{"formula": "GeSnO4", "sg": "C2", "xc": "DFT (PBEsol)", "mean interatomic distance between tin and its 4 nearest neighbouring atoms [Å]": 1.953}
{"formula": "Mg2GeSnN4", "sg": "Pc", "xc": "DFT (PBE)", "mean interatomic distance between tin and its 4 nearest neighbouring atoms [Å]": 2.086}